At the r2SCAN+U+rVV10 level, TlHgV2Br8 (P1, #1) shows an energy above hull of 181 meV/atom, a density of 4.83 g/cm³ and a formation energy with spin-orbit coupling of -0.750 eV/atom.
At the hybrid DFT (HSE06) level, K3ClF6 (P21/c) shows a theoretical band gap of 4.78 eV.
According to r2SCAN+rVV10, Ca2AcPaSe6 (R3, #146) has a mean Bader charge (Ca) of 1.51 e, a mean Bader charge (Ac) of 2.04 e, a mean Bader charge (Pa) of 2.22 e and a mean Bader charge (Se) of -1.21 e.
At the r2SCAN+rVV10 level, TlPb2InCl8 (P2/m, #10) shows a mean Bader charge (Tl) of 0.76 e, a mean Bader charge (Pb) of 1.36 e, a mean Bader charge (In) of 1.76 e and a mean Bader charge (Cl) of -0.66 e.
According to DFT (r2SCAN), Mn3As2 (C2/m, #12) has a states at the Fermi level per eV per atom of its element (Mn 3d) of 0.28, a states at the Fermi level per eV per atom of its element (As 4s) of 0.010 and a states at the Fermi level per eV per atom of its element (As 4p) of 0.22.
According to DFT (r2SCAN), YIr2O6 (P-31m) has a net moment of 0.00 μB per atom.
According to r2SCAN+U shifted to the HSE06 gap, MnFeF5·2H2O (Imma, #74) has a refractive index at long wavelengths of 1.55, an electronic permittivity of 2.41, a refractive index at 589 nm of 1.62, a birefringence at long wavelengths of 0.045, a birefringence at 589 nm of 0.090 and an onset of direct absorption at 1 per μm of 2.67 eV.
According to DFT (r2SCAN), Mg4Ag2Ga5 (P2/m) has a volume of 18.2 Å³ per atom.
According to DFT (r2SCAN), Li4Sr2PbSn (Pmm2, #25) has a sunlight absorbed by an opaque piece of 53 %, a daylight through a 10 nm film of 21 %, a width of hyperbolic range of 0.00 eV and a mean interband ε2 from 800 to 2500 nm of 2.7.
At the DFT (r2SCAN) level, SrPd6As2 (P4/mmm, #123) shows a mean interband ε2 from 800 to 2500 nm of 39.
According to r2SCAN+rVV10, Y4GaTe3 (Cmmm, #65) has an electrons per atom (filled shells, Y 4d) of 2.1, a band centre from the Fermi level (filled shells, Y 4d) of -2.84 eV, an electrons per atom (filled shells, Ga 4s) of 1.2, a band centre from the Fermi level (filled shells, Ga 4s) of -6.07 eV, an electrons per atom (filled shells, Ga 4p) of 2.7 and a band centre from the Fermi level (filled shells, Ga 4p) of -1.21 eV.
At the r2SCAN+rVV10 level, BaSn2As2 (R-3m, #166) shows a permittivity at 633 nm (ε1) of 20 and a permittivity at 633 nm (ε2) of 15.